Simulation summary

crystal; space group; case; method; result
δ′-dititanium nitride; -; S(N) center, site fraction 1/10; r2SCAN meta-GGA; "a-axis lattice constant 4.185 Å; c lattice constant 8.913 Å; average nearest-neighbor distance at the 6-coordinate dopant site 2.248 Å; relative change in volume per atom 3.462 %"
La₂N₂Zn; #139; C(N) center, site fraction 1/10; r2SCAN meta-GGA; substitutional energy 2.22 eV